Relaxed structures from a DFT study of O at the coincidence interface of Ir(111) with N-terminated WC-type TaN(0001)

They can include metastable forms and reference structures, such as a clean host or a free molecule. Learned potentials proposed many of the starting structures, and made any amorphous part.

A slab (Ir93N52Ta39), relaxed in r2SCAN with the first 42 atoms held:
184
Lattice="10.8748 0 0 -5.4374 9.4178 0 0 0 33.91" pbc="T T F"
Ta 2.518 2.429 13.333
Ta 5.437 3.144 13.303
Ta 8.373 3.817 13.319
Ta 0.431 4.548 13.342
Ta 3.359 5.335 13.327
Ta 6.307 6.026 13.291
Ta -1.634 6.714 13.327
Ta -3.7 8.926 13.334
Ta 4.614 0.254 13.359
Ta 7.546 0.942 13.377
Ta -0.363 1.655 13.379
Ta 1.271 7.481 13.382
Ta 4.24 8.224 13.37
N 5.052 4.891 14.431
N -2.933 5.482 14.431
N 1.413 1.151 14.546
N 4.171 2.059 14.496
N 7.041 2.669 14.458
N -0.926 3.288 14.507
N 2.119 4.188 14.505
N -0.013 6.172 14.508
N 3.01 7.044 14.493
N 6.004 7.678 14.458
N -2.02 8.349 14.47
N 9.274 0.473 14.604
N 0.789 9.212 14.569
Ir 5.238 0.463 16.293
Ir -0.283 5.341 16.341
Ir 3.671 7.456 16.347
Ir 2.227 0.54 16.417
Ir 7.886 0.484 16.431
Ir 10.448 0.524 16.398
Ir 3.841 2.701 16.404
Ir 6.597 2.845 16.402
Ir -1.568 2.986 16.433
Ir 2.414 5.045 16.368
Ir 5.122 5.132 16.416
Ir -3.023 5.276 16.419
Ir 6.372 7.576 16.43
Ir -1.763 7.695 16.357
Ir 1.035 7.58 16.478
Ir 1.052 2.857 16.555
N 9.225 0.483 6.527
N 1.278 1.205 6.517
N 4.205 1.928 6.51
N 7.135 2.653 6.512
N -0.811 3.378 6.517
N 2.118 4.104 6.511
N 5.044 4.826 6.499
N -2.904 5.55 6.502
N 0.025 6.276 6.518
N 2.954 7.002 6.521
N 5.879 7.723 6.51
N -2.07 8.447 6.513
N 0.859 9.174 6.527
Ta 4.619 0.231 7.51
Ta 7.551 0.958 7.519
Ta -0.393 1.684 7.519
Ta 2.531 2.405 7.506
Ta 5.458 3.126 7.494
Ta 8.392 3.854 7.498
Ta 0.449 4.579 7.508
Ta 3.372 5.303 7.5
Ta 6.297 6.028 7.487
Ta -1.647 6.752 7.499
Ta 1.283 7.479 7.519
Ta 4.206 8.208 7.516
Ta -3.746 8.929 7.505
N 9.227 0.471 9.108
N 1.277 1.197 9.098
N 4.203 1.915 9.088
N 7.136 2.632 9.09
N -0.808 3.36 9.096
N 2.112 4.094 9.09
N 5.038 4.82 9.076
N -2.897 5.538 9.078
N 0.032 6.268 9.096
N 2.949 7.002 9.1
N 5.878 7.725 9.088
N -2.06 8.442 9.091
N 0.866 9.163 9.107
Ta 5.459 3.126 10.446
Ta 6.299 6.028 10.439
Ta 4.627 0.231 10.468
Ta 7.555 0.95 10.48
Ta -0.391 1.675 10.48
Ta 2.531 2.406 10.462
Ta 8.392 3.844 10.452
Ta 0.442 4.574 10.465
Ta 3.365 5.307 10.454
Ta -1.644 6.75 10.454
Ta 1.28 7.477 10.481
Ta 4.209 8.203 10.474
Ta -3.736 8.926 10.46
N 5.034 4.829 11.832
N -2.899 5.535 11.834
N 9.237 0.465 11.908
N 1.288 1.196 11.873
N 4.203 1.928 11.864
N 7.131 2.625 11.857
N -0.815 3.352 11.87
N 2.103 4.104 11.861
N 0.027 6.265 11.88
N 2.942 7.003 11.88
N 5.889 7.721 11.853
N -2.051 8.447 11.861
N 0.861 9.168 11.909
Ir -0.326 2.085 18.643
Ir 2.421 2.052 18.636
Ir 5.155 2.052 18.588
Ir 7.865 2.095 18.605
Ir 1.045 4.446 18.619
Ir 3.782 4.391 18.592
Ir 6.494 4.429 18.58
Ir -1.673 4.478 18.605
Ir 2.401 6.746 18.595
Ir -3.053 6.803 18.59
Ir -0.339 6.808 18.605
Ir 5.098 6.752 18.592
Ir -4.442 9.126 18.622
Ir -1.697 9.149 18.574
Ir 1.054 9.143 18.607
Ir 3.756 9.12 18.62
Ir 1.033 1.292 20.833
Ir 3.764 1.28 20.81
Ir 6.479 1.282 20.817
Ir 9.199 1.298 20.831
Ir 2.409 3.634 20.809
Ir 5.127 3.635 20.814
Ir 7.84 3.647 20.812
Ir -0.314 3.66 20.814
Ir -1.679 6.009 20.835
Ir 1.047 5.998 20.829
Ir 3.756 5.986 20.814
Ir 6.48 5.994 20.813
Ir 2.393 8.348 20.829
Ir 5.109 8.335 20.837
Ir -3.035 8.351 20.826
Ir -0.318 8.357 20.827
Ir 5.126 0.502 23.045
Ir 1.041 2.857 23.047
Ir 3.761 2.864 23.042
Ir 6.482 2.866 23.042
Ir 9.198 2.856 23.04
Ir 2.387 5.214 23.045
Ir 5.122 5.204 23.04
Ir 7.843 5.217 23.043
Ir 3.76 7.55 23.047
Ir 6.478 7.557 23.049
Ir 2.408 0.508 23.056
Ir 7.834 0.499 23.057
Ir 10.559 0.502 23.067
Ir -0.323 5.212 23.059
Ir -1.69 7.571 23.062
Ir 1.043 7.566 23.067
Ir -0.321 2.074 25.223
Ir 2.409 2.096 25.238
Ir 7.83 2.091 25.238
Ir -4.402 9.117 25.233
Ir -1.676 9.12 25.24
Ir 1.039 9.117 25.246
Ir 3.765 9.115 25.235
Ir 5.12 2.11 25.277
Ir 3.762 4.426 25.269
Ir 6.475 4.426 25.269
Ir -1.66 4.474 25.283
Ir 1.016 4.474 25.281
Ir -3 6.765 25.29
Ir -0.323 6.776 25.29
Ir 2.357 6.762 25.289
Ir 5.116 6.76 25.252
Ir 1.046 1.281 27.414
Ir 3.715 1.292 27.387
Ir 6.52 1.292 27.389
Ir 9.192 1.278 27.414
Ir -0.32 3.51 27.38
Ir 2.411 3.682 27.378
Ir 7.823 3.683 27.38
Ir 3.74 5.96 27.377
Ir 6.493 5.957 27.376
Ir 5.118 8.313 27.417
Ir -3.055 8.398 27.395
Ir 2.411 8.394 27.395
Ir -0.32 8.505 27.384

A slab (Ir92N52OTa39), relaxed in r2SCAN with the first 42 atoms held:
184
Lattice="10.8748 0 0 -5.4374 9.4178 0 0 0 33.91" pbc="T T F"
Ta 2.518 2.429 13.333
Ta 5.437 3.144 13.303
Ta 8.373 3.817 13.319
Ta 0.431 4.548 13.342
Ta 3.359 5.335 13.327
Ta 6.307 6.026 13.291
Ta -1.634 6.714 13.327
Ta -3.7 8.926 13.334
Ta 4.614 0.254 13.359
Ta 7.546 0.942 13.377
Ta -0.363 1.655 13.379
Ta 1.271 7.481 13.382
Ta 4.24 8.224 13.37
N 5.052 4.891 14.431
N -2.933 5.482 14.431
N 1.413 1.151 14.546
N 4.171 2.059 14.496
N 7.041 2.669 14.458
N -0.926 3.288 14.507
N 2.119 4.188 14.505
N -0.013 6.172 14.508
N 3.01 7.044 14.493
N 6.004 7.678 14.458
N -2.02 8.349 14.47
N 9.274 0.473 14.604
N 0.789 9.212 14.569
Ir 5.238 0.463 16.293
Ir -0.283 5.341 16.341
Ir 3.671 7.456 16.347
Ir 2.227 0.54 16.417
Ir 7.886 0.484 16.431
Ir 10.448 0.524 16.398
Ir 3.841 2.701 16.404
Ir 6.597 2.845 16.402
Ir -1.568 2.986 16.433
Ir 2.414 5.045 16.368
Ir 5.122 5.132 16.416
Ir -3.023 5.276 16.419
Ir 6.372 7.576 16.43
Ir -1.763 7.695 16.357
Ir 1.035 7.58 16.478
Ir 1.052 2.857 16.555
N 9.226 0.482 6.527
N 1.278 1.205 6.517
N 4.205 1.928 6.51
N 7.135 2.653 6.512
N -0.811 3.378 6.517
N 2.118 4.103 6.511
N 5.044 4.825 6.499
N -2.903 5.549 6.502
N 0.025 6.276 6.518
N 2.954 7.001 6.521
N 5.879 7.722 6.51
N -2.07 8.447 6.513
N 0.858 9.174 6.527
Ta 4.619 0.231 7.511
Ta 7.551 0.958 7.52
Ta -0.394 1.684 7.52
Ta 2.531 2.405 7.506
Ta 5.458 3.126 7.494
Ta 8.393 3.853 7.498
Ta 0.449 4.579 7.508
Ta 3.372 5.303 7.5
Ta 6.297 6.027 7.487
Ta -1.647 6.752 7.5
Ta 1.283 7.479 7.519
Ta 4.206 8.208 7.516
Ta -3.746 8.929 7.505
N 9.227 0.471 9.108
N 1.277 1.197 9.098
N 4.204 1.916 9.089
N 7.136 2.632 9.09
N -0.809 3.36 9.096
N 2.111 4.095 9.09
N 5.038 4.82 9.076
N -2.897 5.538 9.078
N 0.032 6.268 9.096
N 2.949 7.003 9.1
N 5.878 7.726 9.088
N -2.06 8.442 9.091
N 0.866 9.163 9.107
Ta 5.459 3.126 10.446
Ta 6.299 6.028 10.439
Ta 4.627 0.231 10.468
Ta 7.555 0.95 10.481
Ta -0.391 1.675 10.481
Ta 2.531 2.406 10.463
Ta 8.392 3.844 10.452
Ta 0.442 4.574 10.465
Ta 3.365 5.307 10.454
Ta -1.644 6.75 10.454
Ta 1.28 7.477 10.481
Ta 4.209 8.203 10.474
Ta -3.735 8.926 10.46
N 5.034 4.829 11.832
N -2.899 5.535 11.835
N 9.237 0.465 11.908
N 1.288 1.196 11.873
N 4.203 1.928 11.864
N 7.131 2.625 11.857
N -0.815 3.352 11.87
N 2.102 4.104 11.861
N 0.027 6.265 11.88
N 2.942 7.003 11.881
N 5.889 7.721 11.854
N -2.052 8.447 11.861
N 0.861 9.168 11.909
Ir 2.423 2.053 18.636
Ir 5.158 2.051 18.585
Ir 7.866 2.094 18.605
Ir 1.046 4.442 18.622
Ir 3.784 4.391 18.592
Ir 6.495 4.429 18.578
Ir -1.67 4.474 18.608
Ir 2.401 6.748 18.595
Ir -3.053 6.805 18.589
Ir -0.341 6.806 18.601
Ir 5.099 6.752 18.592
Ir -4.443 9.129 18.621
Ir -1.697 9.15 18.571
Ir 1.056 9.14 18.609
Ir 3.758 9.123 18.62
Ir -0.324 2.083 18.653
Ir 1.044 1.288 20.838
Ir 3.769 1.278 20.808
Ir 6.476 1.286 20.818
Ir 9.192 1.295 20.836
Ir 2.412 3.634 20.81
Ir 5.13 3.635 20.815
Ir 7.84 3.648 20.815
Ir -0.312 3.662 20.831
Ir -1.679 6.007 20.829
Ir 1.048 5.993 20.822
Ir 3.762 5.981 20.815
Ir 6.482 5.991 20.813
Ir -3.031 8.348 20.824
Ir 2.39 8.343 20.826
Ir 5.112 8.338 20.831
Ir -0.318 8.354 20.826
Ir 2.407 0.509 23.047
Ir 5.124 0.496 23.042
Ir 7.836 0.489 23.04
Ir 9.193 2.848 23.046
Ir 3.768 2.861 23.04
Ir 2.389 5.211 23.043
Ir 5.124 5.208 23.048
Ir 7.848 5.221 23.042
Ir 3.752 7.558 23.031
Ir 6.472 7.563 23.041
Ir 10.558 0.496 23.077
Ir 1.048 2.855 23.052
Ir 6.486 2.859 23.051
Ir -0.322 5.2 23.058
Ir -1.692 7.575 23.061
Ir 1.041 7.567 23.066
Ir -0.317 2.076 25.216
Ir 2.427 2.084 25.233
Ir 6.488 4.429 25.244
Ir -0.321 6.781 25.225
Ir 5.125 6.752 25.249
Ir -4.387 9.131 25.216
Ir 3.755 9.126 25.223
Ir 5.125 2.073 25.269
Ir 7.817 2.085 25.251
Ir 3.766 4.427 25.265
Ir -1.675 4.465 25.293
Ir 1.022 4.473 25.28
Ir -3.001 6.764 25.299
Ir 2.351 6.772 25.276
Ir -1.643 9.095 25.285
Ir 1.01 9.097 25.285
Ir 6.428 1.238 27.373
Ir 1.066 1.301 27.407
Ir 3.801 1.287 27.37
Ir 9.184 1.291 27.404
Ir -0.267 3.511 27.38
Ir 2.425 3.678 27.368
Ir 3.696 5.967 27.371
Ir 5.114 8.332 27.402
Ir 2.508 8.408 27.375
Ir -3.127 8.457 27.384
Ir 7.942 3.602 27.459
Ir 6.49 6.101 27.458
O 7.045 4.752 28.664

A slab (Ir93N52OTa39), relaxed in r2SCAN with the first 42 atoms held:
185
Lattice="10.8748 0 0 -5.4374 9.4178 0 0 0 33.91" pbc="T T F"
Ta 2.518 2.429 13.333
Ta 5.437 3.144 13.303
Ta 8.373 3.817 13.319
Ta 0.431 4.548 13.342
Ta 3.359 5.335 13.327
Ta 6.307 6.026 13.291
Ta -1.634 6.714 13.327
Ta -3.7 8.926 13.334
Ta 4.614 0.254 13.359
Ta 7.546 0.942 13.377
Ta -0.363 1.655 13.379
Ta 1.271 7.481 13.382
Ta 4.24 8.224 13.37
N 5.052 4.891 14.431
N -2.933 5.482 14.431
N 1.413 1.151 14.546
N 4.171 2.059 14.496
N 7.041 2.669 14.458
N -0.926 3.288 14.507
N 2.119 4.188 14.505
N -0.013 6.172 14.508
N 3.01 7.044 14.493
N 6.004 7.678 14.458
N -2.02 8.349 14.47
N 9.274 0.473 14.604
N 0.789 9.212 14.569
Ir 5.238 0.463 16.293
Ir -0.283 5.341 16.341
Ir 3.671 7.456 16.347
Ir 2.227 0.54 16.417
Ir 7.886 0.484 16.431
Ir 10.448 0.524 16.398
Ir 3.841 2.701 16.404
Ir 6.597 2.845 16.402
Ir -1.568 2.986 16.433
Ir 2.414 5.045 16.368
Ir 5.122 5.132 16.416
Ir -3.023 5.276 16.419
Ir 6.372 7.576 16.43
Ir -1.763 7.695 16.357
Ir 1.035 7.58 16.478
Ir 1.052 2.857 16.555
N 9.226 0.483 6.527
N 1.279 1.205 6.517
N 4.205 1.928 6.51
N 7.135 2.653 6.512
N -0.811 3.379 6.517
N 2.118 4.103 6.511
N 5.044 4.825 6.499
N -2.903 5.549 6.502
N 0.025 6.276 6.519
N 2.954 7.001 6.521
N 5.879 7.722 6.511
N -2.07 8.447 6.514
N 0.858 9.174 6.527
Ta 4.619 0.231 7.511
Ta 7.551 0.958 7.52
Ta -0.394 1.684 7.52
Ta 2.531 2.405 7.506
Ta 5.458 3.126 7.494
Ta 8.393 3.853 7.499
Ta 0.45 4.579 7.508
Ta 3.373 5.303 7.5
Ta 6.297 6.027 7.487
Ta -1.647 6.752 7.5
Ta 1.284 7.479 7.519
Ta 4.206 8.209 7.517
Ta -3.747 8.929 7.505
N 9.227 0.471 9.108
N 1.277 1.196 9.099
N 4.204 1.915 9.089
N 7.136 2.631 9.09
N -0.809 3.36 9.096
N 2.111 4.095 9.09
N 5.038 4.82 9.076
N -2.897 5.538 9.078
N 0.032 6.268 9.096
N 2.949 7.002 9.101
N 5.878 7.726 9.088
N -2.06 8.442 9.091
N 0.866 9.162 9.107
Ta 5.459 3.126 10.446
Ta 6.299 6.028 10.439
Ta 4.627 0.231 10.468
Ta 7.555 0.95 10.481
Ta -0.391 1.675 10.481
Ta 2.531 2.406 10.463
Ta 8.392 3.844 10.452
Ta 0.442 4.574 10.465
Ta 3.365 5.307 10.454
Ta -1.644 6.749 10.454
Ta 1.28 7.477 10.481
Ta 4.209 8.203 10.474
Ta -3.735 8.926 10.46
N 5.034 4.828 11.832
N -2.899 5.535 11.835
N 9.237 0.465 11.908
N 1.288 1.197 11.873
N 4.203 1.928 11.864
N 7.131 2.625 11.857
N -0.815 3.352 11.87
N 2.103 4.104 11.861
N 0.028 6.265 11.88
N 2.942 7.003 11.88
N 5.889 7.721 11.854
N -2.052 8.447 11.861
N 0.861 9.167 11.909
Ir 2.421 2.053 18.637
Ir 5.157 2.056 18.587
Ir 7.869 2.093 18.606
Ir 1.047 4.443 18.622
Ir 3.787 4.391 18.593
Ir 6.492 4.427 18.582
Ir -1.671 4.474 18.609
Ir 2.401 6.744 18.59
Ir -3.053 6.805 18.59
Ir -0.338 6.806 18.603
Ir 5.099 6.756 18.592
Ir -4.439 9.128 18.623
Ir 1.054 9.144 18.602
Ir 3.757 9.119 18.612
Ir -1.694 9.151 18.57
Ir -0.322 2.086 18.655
Ir 1.047 1.29 20.848
Ir 3.765 1.274 20.809
Ir 6.483 1.277 20.814
Ir 9.195 1.285 20.833
Ir 2.407 3.634 20.811
Ir 5.129 3.635 20.812
Ir 7.845 3.643 20.813
Ir -0.312 3.66 20.836
Ir -1.68 6.007 20.828
Ir 1.048 5.996 20.827
Ir 3.758 5.992 20.812
Ir 6.479 6 20.812
Ir -3.034 8.35 20.828
Ir 2.397 8.347 20.811
Ir 5.105 8.346 20.829
Ir -0.315 8.353 20.83
Ir 5.129 0.5 23.039
Ir 3.775 2.864 23.026
Ir 6.474 2.863 23.029
Ir 2.396 5.214 23.04
Ir 5.121 5.194 23.026
Ir 7.837 5.214 23.045
Ir 3.763 7.555 23.041
Ir 2.414 0.516 23.065
Ir 7.84 0.497 23.051
Ir 10.558 0.496 23.069
Ir 1.057 2.858 23.071
Ir 9.192 2.855 23.061
Ir -0.314 5.208 23.057
Ir -1.681 7.577 23.061
Ir 1.039 7.567 23.064
Ir 6.481 7.557 23.058
Ir -0.305 2.068 25.235
Ir -1.661 4.429 25.228
Ir -3.022 6.794 25.234
Ir -4.388 9.147 25.235
Ir 3.764 9.13 25.224
Ir 2.411 2.075 25.277
Ir 5.122 2.079 25.265
Ir 7.827 2.056 25.257
Ir 3.769 4.422 25.263
Ir 6.449 4.407 25.267
Ir 1.043 4.471 25.28
Ir -0.312 6.785 25.284
Ir 2.354 6.774 25.277
Ir 5.103 6.772 25.254
Ir -1.634 9.117 25.285
Ir 1.013 9.097 25.286
Ir 3.797 1.271 27.374
Ir 6.444 1.264 27.377
Ir 7.871 3.612 27.38
Ir -0.329 3.68 27.387
Ir 2.406 3.682 27.372
Ir -1.797 5.926 27.374
Ir 3.723 5.969 27.374
Ir 6.47 6.036 27.379
Ir -3.012 8.317 27.389
Ir 2.466 8.384 27.372
Ir 1.099 1.317 27.485
Ir 9.168 1.32 27.482
Ir 5.133 8.305 27.479
O 10.568 0.508 28.737
